Calculated properties

We ran r²SCAN ΔSCF on the O atom (of those within 4 Å) whose 1s level changes most at an O vacancy holding one H (charge +1) in InGaZnO4 with an amorphous structure (remark: not checked against measurements; a learned potential made the glass; some sites aren't minima in HSE06; some sites include a lasting rearrangement of the glass) and found that its O 1s XPS BE shift variability between sites (1 SD, n = 48) is 0.38 eV. When the O atom (of those within 4 Å) whose 1s level changes most at an O vacancy holding one H (charge +1) in amorphous phase of In-Ga-Zn-O with 3:1:1 cation stoichiometry is calculated with LAK ΔSCF on r²SCAN geometries (remark: not checked against measurements; a learned potential made the glass; some sites include a lasting rearrangement of the glass), the O 1s XPS BE shift variability between sites (1 SD, n = 12) is 0.42 eV. When the O atom (of those within 4 Å) whose 1s level changes most at interstitial H (charge -1) in amorphous phase of In-Ga-Zn-O with 5:1:3 cation stoichiometry is calculated with HSE06 ΔSCF on r²SCAN geometries (remark: not checked against measurements; a learned potential made the glass; some sites include a lasting rearrangement of the glass; most sites probably have a lower form), the O 1s XPS BE shift variability between sites (1 SD, n = 16) is 0.38 eV. When the O atom (of those within 4 Å) whose 1s level changes most at an O vacancy holding one H (charge +1) in amorphous phase of In-Ga-Zn-O with 1:4:1 cation stoichiometry is calculated with LAK ΔSCF on r²SCAN geometries (remark: not checked against measurements; a learned potential made the glass; some sites include a lasting rearrangement of the glass), the O 1s XPS BE shift variability between sites (1 SD, n = 6) is 0.44 eV. When the O atom (of those within 4 Å) whose 1s level changes most at interstitial H (charge -1) in gallium zinc oxide (amorphous, 2 Ga per 1 Zn) is calculated with HSE06 ΔSCF on r²SCAN geometries (remark: not checked against measurements; a learned potential made the glass; most sites include a lasting rearrangement of the glass; most sites probably have a lower form), the O 1s XPS BE shift variability between sites (1 SD, n = 6) is 0.62 eV. We ran HSE06 ΔSCF on r²SCAN geometries on the O atom (of those within 4 Å) whose 1s level changes most at interstitial H (charge -1) in amorphous In-Ga-Zn oxide (In:Ga:Zn = 1:1:4) (remark: not checked against measurements; a learned potential made the glass; some sites include a lasting rearrangement of the glass; most sites probably have a lower form) and found that its O 1s XPS BE shift variability between sites (1 SD, n = 16) is 0.56 eV. We ran LAK ΔSCF on r²SCAN geometries on the O atom (of those within 4 Å) whose 1s level changes most at an O vacancy (charge +2) in amorphous phase of In-Ga-Zn-O with 2:1:1 cation stoichiometry (remark: not checked against measurements; a learned potential made the glass; some sites aren't minima in HSE06; some sites include a lasting rearrangement of the glass) and found that its O 1s XPS BE shift variability between sites (1 SD, n = 26) is 0.40 eV. We ran r²SCAN ΔSCF on the O atom (of those within 4 Å) whose 1s level changes most at an O vacancy (charge +2) in indium gallium oxide (amorphous, 2 In per 1 Ga) (remark: not checked against measurements; a learned potential made the glass; some sites aren't minima in HSE06; some sites include a lasting rearrangement of the glass) and found that its O 1s XPS BE shift variability between sites (1 SD, n = 7) is 0.37 eV. When a hydroxyl's O at an O vacancy holding two H (charge +2) in indium gallium oxide (amorphous, 1 In per 1 Ga) is calculated with HSE06 ΔSCF on r²SCAN geometries (remark: a learned potential made the glass; some sites aren't minima in HSE06), the O 1s XPS BE shift variability between sites (1 SD, n = 4) is 0.13 eV. When a hydroxyl's O at interstitial H (charge -1; with two electrons trapped on metals) in Ga2O3 with an amorphous structure is calculated with HSE06 ΔSCF on r²SCAN geometries (remark: a learned potential made the glass; most sites include a lasting rearrangement of the glass; most sites are probably less stable than at charge +1), the O 1s XPS BE shift variability between sites (1 SD, n = 16) is 0.58 eV. We ran HSE06 ΔSCF on r²SCAN geometries on the O atom (of those within 4 Å) whose 1s level changes most at an O vacancy holding one H (charge -1; with two electrons trapped on metals) in indium zinc oxide (amorphous, 2 In per 1 Zn) (remark: not checked against measurements; a learned potential made the glass; most sites may ionize in a larger cell; some sites aren't minima in HSE06; most sites include a lasting rearrangement of the glass; most sites are probably less stable than at charge +1) and found that its O 1s XPS BE shift variability between sites (1 SD, n = 4) is 0.39 eV. We ran LAK ΔSCF on r²SCAN geometries on the O atom (of those within 4 Å) whose 1s level changes most at an O vacancy holding one H (charge -1; with two electrons trapped on metals) in amorphous In-Ga-Zn oxide (In:Ga:Zn = 1:1:2) (remark: not checked against measurements; a learned potential made the glass; most sites may ionize in a larger cell; most sites include a lasting rearrangement of the glass; most sites are probably less stable than at charge +1) and found that its O 1s XPS BE shift variability between sites (1 SD, n = 13) is 0.67 eV. When the O atom (of those within 4 Å) whose 1s level changes most at an O vacancy (charge +2) in amorphous In-Ga-Zn oxide (In:Ga:Zn = 4:1:1) is calculated with LAK ΔSCF on r²SCAN geometries (remark: not checked against measurements; a learned potential made the glass; some sites include a lasting rearrangement of the glass), the O 1s XPS BE shift variability between sites (1 SD, n = 16) is 0.33 eV. When a hydroxyl's O at interstitial H (charge +1) in amorphous phase of In-Ga-Zn-O with 10:1:1 cation stoichiometry is calculated with r²SCAN ΔSCF (remark: a learned potential made the glass; some sites aren't minima in HSE06; some sites include a lasting rearrangement of the glass), the O 1s XPS BE shift variability between sites (1 SD, n = 15) is 0.46 eV. We ran HSE06 ΔSCF on r²SCAN geometries on a hydroxyl's O at interstitial H (charge +1) in indium zinc oxide (amorphous, 1 In per 1 Zn) (remark: a learned potential made the glass; some sites aren't minima in HSE06; most sites include a lasting rearrangement of the glass) and found that its O 1s XPS BE shift variability between sites (1 SD, n = 15) is 0.49 eV. We ran HSE06 ΔSCF on r²SCAN geometries on the O atom (of those within 4 Å) whose 1s level changes most at an O vacancy holding one H (charge -1; with two electrons trapped on metals) in indium gallium oxide (amorphous, 1 In per 5 Ga) (remark: not checked against measurements; a learned potential made the glass; some sites include a lasting rearrangement of the glass; most sites are probably less stable than at charge +1) and found that its O 1s XPS BE shift variability between sites (1 SD, n = 6) is 0.48 eV. When a hydroxyl's O at an O vacancy holding two H (charge +2) in amorphous phase of In-Ga-Zn-O with 5:1:6 cation stoichiometry is calculated with HSE06 ΔSCF on r²SCAN geometries (remark: a learned potential made the glass; some sites include a lasting rearrangement of the glass), the O 1s XPS BE shift variability between sites (1 SD, n = 4) is 0.37 eV. When the O atom (of those within 4 Å) whose 1s level changes most at an O vacancy holding one H (charge +1) in indium gallium oxide (amorphous, 1 In per 2 Ga) is calculated with HSE06 ΔSCF on r²SCAN geometries (remark: not checked against measurements; a learned potential made the glass; some sites include a lasting rearrangement of the glass), the O 1s XPS BE shift variability between sites (1 SD, n = 6) is 0.37 eV.